Simulation summary

Formula  Space group  Case  Method  Remark  Result
amorphous InGaZnO_x (In/Ga/Zn molar ratio 2/1/3)  -  O atom (bonded to 1 In, 1 Ga and 1 Zn; 2.81 Å from the defect) at interstitial H (charge -1; as H on metal; nearest metals Ga at 1.6 Å, In at 2.1 Å, In at 2.9 Å, Zn at 3.4 Å and Ga at 3.7 Å)  LAK on r²SCAN geometries  such values missed their lab check; a learned potential made the glass; usually not the lowest form at this charge; includes a lasting rearrangement of the glass  quadrupole coupling C_Q of ¹⁷O 4.50 MHz
tantalum mononitride (TaN)  P-6m2  vacancy-mediated palladium diffusion, substitutional on the N site, paired with V_N  RPBE on r²SCAN geometries  the same calculation in r2SCAN missed its lab check  activation energy of diffusion at a fixed vacancy concentration 2.67 eV
Sb on Ti's site in amorphous Ti35Al15N50  -  mean over sites  RPBE on r²SCAN geometries  not checked against measurements; a learned potential made the glass; some hops don't start from their lowest state; only 2 sites gave a value; sites were chosen for an easy hop of the host's atom  barrier to hop into a neighbouring Ti vacancy 0.20 eV
tetragonal strontium titanium oxide  -  Va_Ti, total magnetic moment 0 μB for q = -2 and 1 μB for q = -3, metastable configuration at q = -2  r2SCAN meta-GGA  one charge is never the lowest (negative U); depends on the cell's size; may include a distortion of the host itself  mass-weighted displacement ΔQ between the charge states (-2/-3) 5.66 amu^½ Å; largest displacement of an atom between the charge states (-2/-3) 0.94 Å
interstitial H in amorphous Ga-Sn-O with an Ga/Sn atomic ratio of 1/1  -  mean across sites  HSE06 (relaxed in HSE06) + transition-state theory with r²SCAN prefactors  a learned potential made the glass; not checked against measurements; only 5 of 12 sites gave a value  log10 of the lowest-barrier hop's rate per second (charge -1, from H on metal to a hydroxyl, at 100 °C) 4.5; log10 of the lowest-barrier hop's rate per second (charge -1, from H on metal to a hydroxyl, at 250 °C) 7.0; log10 of the lowest-barrier hop's rate per second (charge -1, from H on metal to a hydroxyl, at 400 °C) 8.4
isolated Au atom on TiN(111) capped with a complete layer of F on the lattice sites of the next N layer  -  -  transition-state theory on r²SCAN+rVV10  this method missed its lab check on barriers; the adatom is metastable, as it's lower once it enters or rearranges the surface; a lower route may have been missed; an idealized termination; only a scale, as the barrier is under 3 kT  rate per path of hopping in the easiest direction (400 °C) 7.1e+10 s⁻¹
shorted FeCAP made of (001)-oriented Pca21 ZrO₂ and Mo(110) electrodes  -  8 cation planes thick, bcc Mo strained to fit the film, abrupt single-domain model, polarization counted from cubic fluorite, with 1/2 F added for each outermost cation at its top interface, polarized toward the top interface  r²SCAN+rVV10  not checked against measurements; includes any change in the interface's reconstruction  energy change from the stoichiometric interface (relative to F2 at 0 K, uncorrected) -4.44 eV per F added
GaN (10-10) facet with one Ga–NH₂ bond per top Ga and one N–H bond per top N  -  reaction N-GaCl2* + NH3 → N-GaCl(NH2)* + HCl (co-reactant's ligand exchange; following N-H* + GaCl3 → N-GaCl2* + HCl; the grafted Ga is bonded to one N and one NH2 of the surface), simulation box cross-sectional area: 0.99 nm2  rev-vdW-DF2//r²SCAN+rVV10  not checked against measurements  adsorption energy before reaction (negative if bound) -0.43 eV; reaction energy (from the separated reactants to the separated products) 1.02 eV; reaction energy (from the separated reactants to the separated products, at the best site found) 0.95 eV; reaction energy (from the separated reactants to the adsorbed products, before desorption) -0.47 eV; desorption energy of the gaseous product 1.49 eV
α-cristobalite SiO₂(101) with 4.9 Si-CH₃ per nm²  -  etch step (*O)3Si(CH3) + HF(g) + H2O(g) → (*O)2SiF(CH3) + *OH + H2O(g) (HF breaking the Si-O back bond, with H2O as the proton's relay), simulation box with 1.63 nm² in-plane area  RPBE//r²SCAN+rVV10  r2SCAN+rVV10 missed its lab check on barriers  activation barrier (from the adsorbed state) 1.52 eV; transition-state energy (relative to the separated reactants) 1.34 eV; reverse barrier (from an intermediate) 0.09 eV
reaction chd* → cyclo[CH2CHCHCHCHCH]* + H* on Ru(0001) precovered with 1.3 cod per nm²  -  1.59 nm² cell, chd: 1,3-cyclohexadiene, cod: 1,5-cyclooctadiene  rev-vdW-DF2  this method missed its lab check on clean surfaces' barriers; the clean surface's cell may differ in width; the top lies below the separated reactants or products  energy of the transition state less that on the clean surface, both relative to the gas 0.40 eV
migration of the F atom from a deeper site toward the Al-terminated (100) surface of RuAl  -  F coverage 9.8 atoms/nm² (7 per cell), most weakly bound atom moving from its most stable subsurface site (depth ≤ 2.15 Å) to its most stable surface site, the rest staying adsorbed  BEEF-vdW on rescaled rev-vdW-DF2 geometries  not checked against measurements; the saddle leads to a state with another adatom moved; not the effective barrier, as the route passes a lower minimum that would trap the atom  energy of the saddle point relative to the starting site (without zero-point energy) 0.02 eV
clean alpha-Al₂O₃ (1-102)  -  ordered monolayer of the sulfonic acid C18H38O3S (R-SO3H → RSO3* + H*, R = octadecyl, H* on a surface anion), coverage 4.11 molecules nm⁻², 1 per surface cell  BEEF-vdW on rev-vdW-DF2 geometries  not checked against measurements  reaction energy per molecule (from the uncoated surface and the gas, negative if favourable) -3.95 eV
HfSiO₄ glass  -  reaction Si-O + HBr → Si-Br + H-O of one molecule with one Si-O bond, in the product state after cleavage of one typical Si–O bond (length 1.6 Å, Si–O–Si angle 131°, Si center bound to 4 O, departing O to 2 Si)  r²SCAN+rVV10  a learned potential made the glass; the molecule splits at another bond first; the attacked bond doesn't fully break  Bader charge of the attacked Si 3.13 e; Bader charge of the leaving O -1.49 e; Bader charge of the molecule's Br -0.67 e; Bader charge of the transferred H 0.66 e
H₂ on Ir(211) with 9.1 preadsorbed H atoms per nm²  -  slab area 1.09 × 10⁻¹⁴ cm² per cell  r²SCAN+rVV10//rev-vdW-DF2  the same calculation in rev-vdW-DF2 missed its lab check on clean surfaces; an adsorbed state may be short-lived; it may split as it lands  change in adsorption energy from the clean surface (positive if weaker) 0.00 eV
amorphous In-Ga-Zn oxide (In:Ga:Zn = 1:1:4)  -  O atom (bonded to 4 Zn at 1.91 to 1.98 Å), defect-free, quenched sample 6  r²SCAN with semicore states  such values missed their lab check; a learned potential made the glass  quadrupole coupling C_Q of ¹⁷O -3.02 MHz
outward diffusion of O at the Ti(0001) surface  -  1.9 O atoms/nm², from its most stable site up to 2.15 Å deep to that on the surface  r²SCAN+rVV10 + harmonic transition-state theory on rescaled rev-vdW-DF2 geometries and vibrations  the same calculation in rev-vdW-DF2 missed its lab check; magnetic, but relaxed without spin  log10 of the rate constant in s⁻¹ (200 °C) 3.5; log10 of the rate constant in s⁻¹ (300 °C) 5.2; log10 of the rate constant in s⁻¹ (400 °C) 6.4
transition state of the gas-phase silylation Ru(CH2CHCH2)2(cod) + Si2H6 → Ru(CH2CHCH2)(SiH3)(cod) + SiH3CH2CHCH2  -  singlet path; cod: 1,5-cyclooctadiene  ωB97X-D3(BJ)  -  Ru-C distance (breaking bond) 2.19 Å; Ru-C Mayer bond order (breaking bond) 1.14; Si-Si distance (breaking bond) 3.65 Å; Si-Si Mayer bond order (breaking bond) 0.02; Ru-Si distance (forming bond) 2.38 Å; Ru-Si Mayer bond order (forming bond) 0.91
monoclinic zirconium oxide  -  Tc_Zr, charge -1, spin 1, about C1 symmetry, nucleus: Zr with 7 O at 2.06 to 2.28 Å, 3.34 Å from the atom with the most spin  HSE06 hybrid DFT  hardly checked against measurements for such a metal; the isotropic part is numerically unsure by about 3 MHz; the isotropic part lacks core polarization  isotropic ⁹¹Zr hyperfine coupling a -4.24 MHz
diamond-cubic germanium  Fd-3m  Coᵢ, at the measured lattice, charge +1, spin 1, about Td symmetry, nucleus: Ge with 4 Ge at 2.45 to 2.49 Å and 1 Co at 2.53 Å, 2.53 Å from the atom with the most spin, mean of 4 alike  PBEsol on HSE06 geometries  the isotropic part lacks core polarization  isotropic ⁷³Ge hyperfine coupling a -1.17 MHz; axial ⁷³Ge hyperfine coupling b (A∥ = a + 2b) 0.70 MHz
Re on Ir's site in amorphous Ir45Ta55  -  mean over sites  r2SCAN meta-GGA  not checked against measurements; a learned potential made the glass; only 2 sites gave a value  substitution energy (against bulk Re and bulk Ir) 1.01 eV
gaseous NiCl2(OMe2)  -  name: dichloro(dimethyl ether)nickel  G0W0@ωB97X-D3(BJ)//ωB97X-D3(BJ)  not checked against measurements  binding energy of occupied level 13 (counted from the highest, with levels of like energy grouped) 12.2 eV; binding energy of occupied level 14 (counted from the highest, with levels of like energy grouped) 12.5 eV; binding energy of occupied level 15 (counted from the highest, with levels of like energy grouped) 13.3 eV; binding energy of occupied level 16 (counted from the highest, with levels of like energy grouped) 13.5 eV; binding energy of occupied level 17 (counted from the highest, with levels of like energy grouped) 13.9 eV; binding energy of occupied level 18 (counted from the highest, with levels of like energy grouped) 13.9 eV
an extra C atom in amorphous Ti35Si22N43  -  in one cell, at the highest saddle of the easiest endless path, with nearby atoms Si 1.77, Ti 1.94, Ti 1.98 Å away, without zero-point energy  r2SCAN meta-GGA  not checked against measurements; for H in metallic glasses such barriers are mostly above the measured ones; a learned potential made the glass  activation energy of permeation (per atom, from diamond) 2.97 eV
a-In-Zn-O (cation ratio In:Zn = 5:1)  -  O atom (bonded to 2 In and 2 Zn; to 3 In and 1 Zn without the defect; 3.65 Å from the defect) at interstitial H (charge -1; as a hydroxyl; nearest metals In at 2.6 Å, In at 2.7 Å, In at 2.7 Å, In at 3.0 Å and In at 3.1 Å)  r2SCAN meta-GGA  such values missed their lab check; a learned potential made the glass; it may ionize in a larger cell; metals trap two of the electrons, and in HSE06 such forms are almost never as stable as charge +1; includes a lasting rearrangement of the glass  quadrupole coupling C_Q of ¹⁷O 1.98 MHz; field-gradient asymmetry η 0.46
Si₃₆F₈O₆₈ model of FSG (SiOF) containing 7 atom % F  -  reaction Si-O + HBr → Si-Br + H-O of one molecule with one Si-O bond, one Si–O–Si linkage of 133° picked for low TS energy, reacting bond 1.62 Å, with 1 F and 3 O on the attacked Si and 2 Si on the leaving O  r²SCAN+rVV10  this method missed its lab check on reaction energies; the glass is a bond-switching model  free energy of reaction (each gas at 1 bar, 25 °C) 0.72 eV; free energy of reaction (each gas at 1 bar, 400 °C) 1.27 eV; free energy of reaction (each gas at 1 bar, 900 °C) 1.97 eV